{"compound": "Langmuir–Hinshelwood step cyclo[C(CH)CHCHCHCH](a) + O(a) → cyclo[C(C)CHCHCHCH](a) + OH(a) over Rh(211)", "method": "RPBE//rev-vdW-DF2", "activation barrier from the separately adsorbed reactants [eV]": 0.93}
{"compound": "H₂O* + I* → HI* + OH* on Ni(111)", "method": "rev-vdW-DF2", "remark": "this method missed its lab check", "activation barrier from the separately adsorbed reactants [eV]": 1.83}
{"compound": "the reaction H2* + O* → OH* + H* on Mo(110) precovered with 10.7 O per nm²", "system": "1.12 nm² cell", "method": "rev-vdW-DF2", "remark": "this method missed its lab check on clean surfaces' barriers; the layer has a lower arrangement that the search missed; the layer rearranges into a higher form than its reference, and a lower one may exist", "activation barrier from the separately adsorbed reactants [eV]": 1.37}
{"compound": "adsorbed SiCl + adsorbed H → adsorbed HCl + adsorbed Si over Co(0001)", "method": "r2SCAN+rVV10//rev-vdW-DF2", "remark": "the same calculation in rev-vdW-DF2 missed its lab check; the path may rise further; only an estimate, as no saddle converged", "activation barrier from the separately adsorbed reactants [eV]": 2.96}
{"compound": "the reaction Ni(CH2CHCH2)2* + H* → Ni(CH2CHCH2)* + CH3CHCH2* on Al/Ni-terminated NiAl(110)", "method": "r2SCAN+rVV10//rev-vdW-DF2", "remark": "the same calculation in rev-vdW-DF2 missed its lab check", "activation barrier from the separately adsorbed reactants [eV]": 0.76}
{"compound": "NH₃* + Br* → NH₂* + HBr* on the Si-terminated TiSi(210) surface (b < c < a)", "method": "optB88-vdW//rev-vdW-DF2", "remark": "the same calculation in rev-vdW-DF2 missed its lab check", "activation barrier from the separately adsorbed reactants [eV]": 1.86}
{"compound": "reaction Ti(N(CH3)2)2Cl* + AlH(CH3)2Cl* → Ti(N(CH3)2)2(CH3)Cl* + AlH(CH3)Cl* on Al-terminated γ-TiAl(110)", "method": "r2SCAN+rVV10//rev-vdW-DF2", "remark": "the same calculation in rev-vdW-DF2 missed its lab check; a bond is so stretched that an adsorbate may be little more than its pieces; a lower path, on which other bonds change too, may exist; the barrier may be far too high, as the path may not begin at the reactant's lowest pose; the slab's lower magnetic state isn't used", "activation barrier from the separately adsorbed reactants [eV]": 1.68}
{"compound": "the reaction cyclo[C(CHCH3)CCHCHCH]* + O* → cyclo[C(CHCH2)CCHCHCH]* + OH* on Ru(10-15)", "method": "r2SCAN+rVV10//rev-vdW-DF2", "remark": "the same calculation in rev-vdW-DF2 missed its lab check", "activation barrier from the separately adsorbed reactants [eV]": 0.89}
{"compound": "WBr₂* + H* → WBr* + HBr* on W(110)", "method": "optB88-vdW//rev-vdW-DF2", "remark": "the same calculation in rev-vdW-DF2 missed its lab check; probably too high; only an estimate, as no saddle converged", "activation barrier from the separately adsorbed reactants [eV]": 3.00}
{"compound": "step NH₃* + Br* → NH₂* + HBr* on Al₃Ti(110) with Al termination", "method": "optB88-vdW//rev-vdW-DF2", "remark": "the same calculation in rev-vdW-DF2 missed its lab check; a lower path, on which other bonds change too, may exist; a lower minimum lies just before the saddle", "activation barrier from the separately adsorbed reactants [eV]": 1.43}
{"compound": "the reaction TiCl* + H* → Ti* + HCl* on N/Ti-terminated TiN(100)", "method": "rev-vdW-DF2", "remark": "this method missed its lab check; the saddle is only one stage's, and another may be higher; freeing the products takes more than this barrier; DFT didn't follow the whole path; a reactant or product has no intact minimum", "activation barrier from the separately adsorbed reactants [eV]": 2.15}
{"compound": "reaction SiH4* + Cl* → SiH3* + HCl* on Si-terminated ZrSi2(021) (axes c < a < b)", "method": "RPBE//rev-vdW-DF2", "remark": "probably too high; only an estimate, as no saddle converged", "activation barrier from the separately adsorbed reactants [eV]": 1.53}
{"compound": "the reaction H2* + Br* → HBr* + H* on Si-terminated tetragonal WSi2(112)", "method": "r2SCAN+rVV10//rev-vdW-DF2", "remark": "the same calculation in rev-vdW-DF2 missed its lab check", "activation barrier from the separately adsorbed reactants [eV]": 1.01}
{"compound": "the reaction TaBr5* + Si* → TaBr4* + SiBr* on Si-terminated TaSi2(10-12)", "method": "rev-vdW-DF2", "remark": "this method missed its lab check; the barrier may be far too high, as the path may not begin at the reactant's lowest pose", "activation barrier from the separately adsorbed reactants [eV]": 1.11}
{"compound": "Al(CH₃)₃* + CuCl* → Al(CH₃)₃Cl* + Cu* on θ-CuAl₂(001) (Al termination)", "method": "r2SCAN+rVV10//rev-vdW-DF2", "remark": "the same calculation in rev-vdW-DF2 missed its lab check", "activation barrier from the separately adsorbed reactants [eV]": 0.40}
{"compound": "the reaction MoH2* + H* → MoH* + H2* on Si-terminated Mo3Si(110)", "method": "r2SCAN+rVV10//rev-vdW-DF2", "remark": "the same calculation in rev-vdW-DF2 missed its lab check", "activation barrier from the separately adsorbed reactants [eV]": 0.30}
{"compound": "the reaction MoCl4* + SiH3* → MoCl3* + SiH3Cl* on Si-terminated hexagonal MoSi2(10-11)", "method": "optB88-vdW//rev-vdW-DF2", "remark": "the same calculation in rev-vdW-DF2 missed its lab check; the surface itself rearranges; a much lower path may exist; further bonds break past the saddle", "activation barrier from the separately adsorbed reactants [eV]": 1.50}
{"compound": "the reaction acac* + HCOOH* → Hacac* + HCOO* on Ir(111)", "system": "Hacac: acetylacetone (enol), acac: acetylacetonate", "method": "optB88-vdW//rev-vdW-DF2", "remark": "the same calculation in rev-vdW-DF2 missed its lab check", "activation barrier from the separately adsorbed reactants [eV]": 0.04}
{"compound": "the reaction SiCH3* + H* → CH4* + Si* on Si-terminated PtSi(011) (axes b < a < c)", "method": "r2SCAN+rVV10//rev-vdW-DF2", "remark": "the same calculation in rev-vdW-DF2 missed its lab check", "activation barrier from the separately adsorbed reactants [eV]": 2.08}
{"compound": "surface step RuF₅* + AlCl₃* → AlCl₃F* + RuF₄* on the aluminum-terminated (100) face of RuAl", "method": "RPBE//rev-vdW-DF2", "activation barrier from the separately adsorbed reactants [eV]": 0.68}
{"compound": "surface step TaF₅* + AlI₂* → TaF₄* + AlFI₂* on the aluminum-terminated (110) face of Al₃Ta", "method": "rev-vdW-DF2", "remark": "this method missed its lab check", "activation barrier from the separately adsorbed reactants [eV]": 0.12}
{"compound": "reaction Ta(N(CH3)2)3(NH)* + H* → Ta(N(CH3)2)2(NH)* + HN(CH3)2* on N-terminated ε-TaN(10-11)", "method": "r2SCAN+rVV10//rev-vdW-DF2", "remark": "the same calculation in rev-vdW-DF2 missed its lab check; the saddle is only one stage's, and another may be higher; a much lower path may exist; DFT didn't follow the whole path", "activation barrier from the separately adsorbed reactants [eV]": 2.08}
{"compound": "reaction TiCl4* + Si* → TiCl3* + SiCl* on Si-terminated C49-TiSi2(021) (axes a < c < b)", "method": "rev-vdW-DF2", "remark": "this method missed its lab check; the barrier may be too low, as DFT didn't follow the whole path; DFT didn't follow the whole path", "activation barrier from the separately adsorbed reactants [eV]": 0.27}
{"compound": "surface reaction MoF₆* + Si* → MoF₅* + SiF* on the Si-terminated Mo₅Si₃(110) surface", "method": "RPBE//rev-vdW-DF2", "remark": "the saddle is only one stage's, and another may be higher; DFT didn't follow the whole path", "activation barrier from the separately adsorbed reactants [eV]": 0.77}